Computed values

Formula; Space group; Case; Method; Remark; Result
amorphous In-Ga-Zn oxide (In:Ga:Zn = 2:1:1); -; "O atom (bonded to 2 In and 2 Zn; 2.94 Å from the defect) at an O vacancy holding one H (charge +1; as H on metal; the missing O was bonded to 2 In and 2 Zn; nearest metals Zn at 2.0 Å, In at 2.2 Å, In at 2.2 Å, Zn at 2.5 Å and Zn at 3.5 Å)"; DFT (r2SCAN); "such values missed their lab check; a learned potential made the glass"; "quadrupole coupling C_Q of ¹⁷O -1.98 MHz; field-gradient asymmetry η 0.83"
amorphous oxide with a metal composition of In:Ga:Zn = 10:1:1; -; "O atom (bonded to 3 In; 2.62 Å from the defect) at an O vacancy holding one H (charge +1; as H on metal; the missing O was bonded to 4 In; nearest metals In at 2.1 Å, In at 2.2 Å, In at 2.3 Å, In at 2.6 Å and In at 3.5 Å)"; HSE06 on r2SCAN geometries; "such values missed their lab check; a learned potential made the glass"; quadrupole coupling C_Q of ¹⁷O 5.49 MHz
gas-phase dissociation NHSiMe3⁺ (rearranged) → SiMe3 + NH⁺; -; parent molecule: trimethylsilylaminyl radical; ωB97M-V//ωB97X-D3(BJ); "not checked against measurements; a ground state's spin is unsure"; dissociation energy at 0 K 11.86 eV
noncrystalline SiO2 surface with 4.1 OH per 100 Å²; -; "etch step (*O)Si(OH)3 + HF(g) → *OH + SiF(OH)3(g) (HF breaking the last Si-O back bond; once the site has reacted with 2 H2O), at the Si atom initially coordinated to four O atoms at 1.61, 1.61, 1.63 and 1.65 Å, breaking the 1.63 Å bond, 1.45 nm² supercell"; HSE06-D3(BJ)//r2SCAN+rVV10; "not checked against measurements; one patch of a glass that a learned potential made; one site of one small amorphous model; the surface is metastable, as it has a lower form"; "adsorption energy before reaction (negative if bound) -0.65 eV; reaction energy (from the separated reactants to the separated products) 0.34 eV; reaction energy (from the separated reactants to the adsorbed products, before desorption) -0.73 eV; desorption energy of the gaseous product 1.07 eV"
carbon; Fd-3m, no. 227; point defect Rh_C, ground-state configuration in each charge state; DD-r2SCAN; -; "relaxation volume (charge +1, Fermi level at the valence band top) 11.5 Å³; relaxation volume (charge +1, Fermi level at the conduction band bottom) 12.4 Å³; slope of the formation energy with tensile biaxial strain in the (001) plane (charge +1, Fermi level at the valence band top) -603 meV/%; slope of the formation energy with tensile strain under uniaxial stress along [110] (charge +1, Fermi level at the valence band top) -298 meV/%"
(0001) face of SiC (4H polytype) bearing one OH per uppermost Si atom; -; "surface C atom (bonded to 4 Si; 2.3 Å below the surface's top heavy atom; one of 12 alike)"; HSE06 ΔSCF on r2SCAN+rVV10 geometries; an idealized termination; "core-level C 1s binding energy (from the vacuum level, calibrated to one measured line) 287.79 eV; core-level C 1s binding-energy shift (relative to the substrate's own line) -0.06 eV"
AlSb; F-43m; interstitial Co; r2SCAN+rVV10; this charge state isn't settled; "Bader charge of the Co atom (defect charge +1) 0.13 e; Bader charge of the Co atom (defect charge 0) -0.23 e; Bader charge of the Co atom (defect charge -2) -1.50 e"
the gas-phase dissociation SnCl2(NH3) → SnCl2 + NH3; -; -; PBE0-D3(BJ)//ωB97X-D3(BJ); not checked against measurements; bond dissociation energy at 0 K 0.92 eV
HNMe2 adsorbed on bare MgO(100); -; adsorbed as the whole molecule, 0.71 per square nanometre; RPBE-D3//r2SCAN+rVV10; -; adsorption energy (negative if bound) -0.88 eV
polar Pca2₁ HfO2 containing Ca on 3.12% of cation sites together with compensating O-site vacancies on 1.56% of O sites; -; (001) epitaxial film, biaxial strain of -3%, alloy modelled by one Hf31CaO63 SQS, spatially uniform switching via a tetragonal structure; DFT (r2SCAN); "the same calculation in r2SCAN+rVV10 missed its lab check; real films switch at far lower fields"; "intrinsic coercive field from the path's steepest slope (forward) 16.3 MV/cm; intrinsic coercive field from the path's steepest slope (backward) 13.5 MV/cm"
Co(CH2CHCH2)(CO)2 + H2 → CoH2(CH2CHCH2)(CO)2 (gas phase, oxidative addition); -; -; PBE0-D3(BJ)//ωB97X-D3(BJ); "the same calculation in ωB97M-V missed its lab check on transition metals' reaction enthalpies; a species has a lower, rearranged form"; reaction enthalpy at 298 K 29.9 kJ/mol
AlN(10-10), with one NH2 on each top Al and one H on each top N; -; "Al atom (in C2H6Al; bonded to 2 C, and to 2 N of the surface) of the adsorbed product of the step N-H* + AlMe3 → N-AlMe2* + CH4, coverage 1.08 per nm²"; HSE06 ΔSCF on r2SCAN+rVV10 geometries; "its lab check passed, but had no case like this; its calibration, in a metal, may not carry over; the product may have lower forms"; core-level Al 2p3/2 binding energy (from the vacuum level of the adsorbate-free surface, calibrated to one measured line) 77.13 eV
β-Si3N4(0001) with 6.0 NH2 and 6.0 NH per nm²; -; reacted F2 (split into FH2N (with NH2 from the slab, with no bond to the surface) and F (on Si)), coverage 0.67 per nm²; r2SCAN on r2SCAN+rVV10 geometries; other products may be lower; shift of the vacuum level by the adsorbate (relative to the adsorbate-free surface) 0.63 eV
SiI2CH3 adspecies on the Si termination of Mo3Si(110); -; -; RPBE//rev-vdW-DF2; the same calculation in rev-vdW-DF2 missed its lab check; formation energy (against CH4(g), SiH4(g), HI(g) and H2(g)) -1.81 eV
gaseous Mo(HCOO)(CO)2(NO); -; -; ωB97X-D3(BJ); -; dipole moment 1.99 D
TiBr3 adspecies on the Al termination of Al3Ti(110); -; -; rev-vdW-DF2; "this method missed its lab check; the program warned about an electronic state"; "adsorption energy (negative if bound) -2.74 eV; formation energy (against Ti(s), HBr(g) and H2(g)) -5.47 eV"